DFT results

Crystal	Symmetry	System	Functional	Calculated smallest direct gap [eV]	observed
C	Fd-3m	+3% shear strain between [110] and [001]	DD-r2SCANH	6.647	unstrained C (diamond, Fd-3m): smallest direct gap = 7.3 eV (298 K)